When the etch step (*O)3Si(CH3) + HF(g) + HF(g) → (*O)3SiF + CH4(g) + HF(g) (HF replacing CH3, with a second HF as the proton's relay) on a-SiO$_2$ with Si-CH$_3$ species at an areal density of 4.1 nm⁻² (at the Si that starts bonded to O at 1.61, O at 1.64, O at 1.66 and C at 1.84 Å, whose 1.84 Å bond breaks, 1.45 nm² cell) is calculated with HSE06-D3(BJ)//r²SCAN+rVV10 with a ωB97M-V cluster correction (remark: r2SCAN+rVV10 missed its lab check on barriers; a higher saddle may lie on the way; may include the release of crowding strain; one patch of a glass that a learned potential made; one site of one small amorphous model), the ΔE‡ relative to the adsorbed reactants is 2.54 eV, the transition-state energy minus the sum of the isolated reactant energies is 1.69 eV and the ΔE‡_rev (adsorbed products → TS) is 3.81 eV.
When the reaction SiH2Cl2(g) → SiHCl2* + H* (dissociative adsorption) at the two atoms of one dimer (bare Si and bare Si) on otherwise Cl-covered Si(001) with a (2×1) reconstruction (2.36 nm² cell) is calculated with HSE06-D3(BJ)//r²SCAN+rVV10 with a ωB97M-V cluster correction (remark: r2SCAN+rVV10 missed its lab check on barriers), the forward reaction barrier from the adsorbed state is 0.57 eV, the ΔE‡ measured from the infinitely separated reactants is -0.23 eV, the barrier for the reverse reaction is 2.13 eV and the effective energy barrier (largest climb from any state to any later state on the path) is 0.57 eV.